Calculations on trigonal Zn4SSe2Te (P3m1) with PBEsol+D3(BJ) yield a formation energy from the elements of -0.56 eV/atom.
With SevenNet-l3i5 (machine-learned potential), we obtain for orthorhombic BaCaTi2O6 (barium calcium titanium oxide) (Pmm2) a formation energy from the elements of -3.08 eV/atom.